| formula | space group | system | functional | remark | formation energy [eV] |
|---|---|---|---|---|---|
| PdNiSi2 | Pmc21 | neutral O interstitial, 32-atom cell, from the pure elements | r²SCAN | doubtful: it includes the strain energy of another functional's geometry | -0.44 |